Simulation summary

Within HSE06, Si2SeS3 in C2 is found to have a calculated smallest valence-to-conduction band separation at the same k-point of 2.43 eV and a bandgap calculated with spin–orbit coupling (SOC) of 2.42 eV.
Within r²SCAN, a (0001)-oriented surface of hexagonal Hf7B10N2 in P-6m2 is found to have an E_surf of 3.4 J/m^2.
Within HSE06, orthorhombic zinc orthoborate in Pnnm is found to have a calculated energy gap of 4.8 eV.
Within r²SCAN, triclinic RbMg6BF16 in P-1 is found to have a volume per atom of 12 A^3/atom.